Calculated properties

hybrid DFT (HSE06) run on SiO2 on (110)-oriented Si, added O atom (bonded to 2 Si at 1.60 to 1.61 Å with an angle of 160°; 2.2 Å into the amorphous SiO2 from the interface) at a Si dangling bond (backed by two O and one Si) with added O (charge -1; 1.8 Å into the amorphous SiO2 from the interface) in a stack (remark: one small model of the interface) finished: IAO atomic charge of oxygen in the electronic ground state = -0.92 e